* cubic CoGe, neutral missing cobalt atom, 32-atom supercell: DFT-PBE average outward displacement of the defect's nearest neighbors -0.038 angstrom, maximum host-atom displacement 0.099 angstrom
* WMo2VS8 [#44], neutral missing sulfur atom (site 2 of 4), 24-atom supercell: PBE+D3(BJ) average outward displacement of the defect's nearest neighbors 0.070 angstrom, maximum host-atom displacement 0.163 angstrom
* rock-salt NaCl, neutral missing sodium atom, 54-atom supercell: DFT-PBEsol average outward displacement of the defect's nearest neighbors 0.099 angstrom, maximum host-atom displacement 0.099 angstrom
* ordered Cd0.6Hg0.4S [#160], neutral sulfur antisite on the mercury site (site 1 of 2), 30-atom supercell: DFT (r2SCAN) average outward displacement of the defect's nearest neighbors -0.029 angstrom, maximum host-atom displacement 0.560 angstrom